Simulation summary

Compound & Symmetry & Theory & Remark & Result \\
\hline
orthorhombic Pt$_{5}$Ta & #65 & r²SCAN & metallic, and in good metals electrons carry most of the heat & K/G 2.99; speed of longitudinal sound waves 4.33 km s⁻¹; transverse wave speed c$_{T}$ 2.08 km s⁻¹; mean sound speed 2.34 km s⁻¹; θ$_{D}$ 279 K; minimum lattice contribution to the thermal conductivity 0.76 W/(m·K) \\
monoclinic As$_{2}$P & #12 & r2SCAN+rVV10 shifted to the HSE06 gap & - & computed energy difference ΔE (absorption onset minus band gap) 0.39 eV; direct optical absorption onset E$_{onset}$ at 10 μm⁻¹ 2.43 eV; optical absorption coefficient for vertical transitions at a wavelength of 589 nm 5.9 per μm; photovoltaic efficiency limit of a 0.5 μm film from direct optical transitions 20.1 % \\
orthorhombic Ga$_{4}$NiV$_{3}$ & #31 & r²SCAN & - & Ni–Ga nearest-neighbor distance 2.54 angstrom; V–Ga nearest-neighbor distance 2.56 angstrom; minimum Ga–Ga interatomic distance 2.57 angstrom \\
C8H11N3O4 & P21 & r2SCAN+rVV10 & - & electron effective mass m* 5.10 m0 \\
orthorhombic AlGa$_{4}$La & #63 & r²SCAN & - & σ$_{abs}$/V for a small spherical nanoparticle in water at λ = 400–700 nm 11 μm²/μm³; σ$_{abs}$/V for a small spherical nanoparticle in water at λ = 700–1350 nm 2.4 μm²/μm³ \\
triclinic CrMgMn$_{5}$O$_{24}$P$_{6}$ & #1 & r2SCAN+U & - & Cr quadrupolar coupling magnitude 21.5 MHz; highest pure quadrupole resonance frequency of chromium 12.0 MHz \\
La5RhZn4 & P4/mmm & r²SCAN & - & average partial charge on lanthanum by Bader partitioning 1.17 e; average partial charge on rhodium by Bader partitioning -1.54 e; average partial charge on zinc by Bader partitioning -1.08 e \\
orthorhombic AlCa$_{3}$Mg & #63 & r²SCAN & - & average partial charge on calcium by Bader partitioning 1.17 e; average partial charge on magnesium by Bader partitioning -1.08 e; average partial charge on aluminum by Bader partitioning -2.43 e \\
tetragonal Ge$_{2}$Sc$_{5}$Sn & #140 & r²SCAN & - & Sc–Ge nearest-neighbor distance 2.73 angstrom; Sc–Sn nearest-neighbor distance 3.09 angstrom \\
orthorhombic AlScSi & #62 & r²SCAN & - & Al quadrupolar coupling magnitude 3.54 MHz; highest pure quadrupole resonance frequency of aluminum 0.992 MHz; electric field gradient (EFG) V$_{zz}$ at silicon nuclei 2.79 ×10²¹ V/m²; electric field gradient asymmetry η at the silicon nucleus 0.20 \\
tetragonal Ca$_{2}$Ge$_{4}$MgPt$_{3}$ & #115 & r²SCAN & metallic, and in good metals electrons carry most of the heat & K/G 3.45; speed of longitudinal sound waves 4.07 km s⁻¹; transverse wave speed c$_{T}$ 1.86 km s⁻¹; mean sound speed 2.10 km s⁻¹; θ$_{D}$ 233 K; minimum lattice contribution to the thermal conductivity 0.60 W/(m·K) \\
tetragonal BaO$_{6}$SrZr$_{2}$ & #123 & r2SCAN + spin-orbit coupling & - & SOC-induced valence-band spin splitting 0.00 meV; VB spin-splitting coefficient α 0.00 eV Å; spin-orbit split-off energy of the conduction band 0.080 eV; spin-splitting energy ΔE (CB) 0.00 meV; linear spin-splitting coefficient of the conduction band 0.00 eV Å \\
monoclinic IrNiRh$_{2}$ & #12 & r²SCAN & - & largest sphere-integrated spin magnetisation 0.65 μB \\
La3(BO3)S3 & P-1 & r2SCAN shifted to the HSE06 gap & - & computed energy difference ΔE (absorption onset minus band gap) 0.73 eV; direct optical absorption onset E$_{onset}$ at 10 μm⁻¹ 4.06 eV; optical absorption coefficient for vertical transitions at a wavelength of 589 nm 0.00 per μm; photovoltaic efficiency limit of a 0.5 μm film from direct optical transitions 3.3 % \\
monoclinic Ga$_{3}$I$_{6}$Na$_{2}$Tl & #12 & r2SCAN+rVV10 & - & per-atom electron population of the occupied Tl(6s) states 2.0; centroid of the occupied Tl 6s PDOS (E$_{VBM}$ = 0) -4.56 eV; per-atom electron population of the occupied Tl(6p) states 1.0; per-atom electron population of the occupied Ga(4s) states 2.0; centroid of the occupied Ga 4s PDOS (E$_{VBM}$ = 0) -3.73 eV; per-atom electron population of the occupied Ga(4p) states 1.1 \\
Cu2 Er1 Ge2 & I4/mmm & r²SCAN & - & Im ε$_{inter}$ at ħω = 0.5 eV 24; Im ε$_{inter}$ at ħω = 0.75 eV 28; Im ε$_{inter}$ at ħω = 1 eV 30; Im ε$_{inter}$ at ħω = 1.25 eV 27; Im ε$_{inter}$ at ħω = 1.5 eV 27; Im ε$_{inter}$ at ħω = 2 eV 15 \\